Calculated properties

* diamond cubic Si (space group Fd-3m), Ga at a substitutional site next to Fe in an interstitial position, charge 0, spin 3/2, about C3v symmetry, nucleus: Si with 4 Si at 2.35 to 2.36 Å, 4.58 Å from the atom with the most spin, mean of 3 alike: DD-PBE0 on HSE06 geometries (remark: the isotropic part lacks core polarization) isotropic HFCC of ²⁹Si -2.72 MHz, ²⁹Si dipolar hyperfine coupling T (A∥ = a_iso + 2T) -0.41 MHz